{"formula": "FeAlCrO4 (iron aluminum chromium oxide)", "sg": "#15", "xc": "r2SCAN+U and HSE06", "electronic dielectric constant": 4.09, "ionic permittivity": 8.79, "refraction index": 2.02, "birefringence magnitude": 0.106, "reflectance in the transparent region below the gap": 0.114, "electronic contribution to the polarizability [Å³ per formula unit]": 8.57}
{"formula": "LiC5H3O2N4·2H2O", "sg": "P1", "xc": "HSE", "electronic dielectric constant": 2.69, "refraction index": 1.64, "birefringence magnitude": 0.353, "reflectance in the transparent region below the gap": 0.059, "electronic contribution to the polarizability [Å³ per formula unit]": 16.1}
{"formula": "Sr2CaPN", "sg": "#123", "xc": "r²SCAN", "remark": "has imaginary modes", "electronic dielectric constant": 7.53, "refraction index": 2.74, "birefringence magnitude": 0.175, "reflectance in the transparent region below the gap": 0.217, "electronic contribution to the polarizability [Å³ per formula unit]": 19.7, "highest infrared-active longitudinal optical mode frequency [cm^-1]": 442}
{"formula": "KCuHfS3 (potassium copper hafnium sulfide)", "sg": "#63", "xc": "HSE", "electronic dielectric constant": 5.89, "refraction index": 2.43, "birefringence magnitude": 0.628, "reflectance in the transparent region below the gap": 0.173, "electronic contribution to the polarizability [Å³ per formula unit]": 18.9}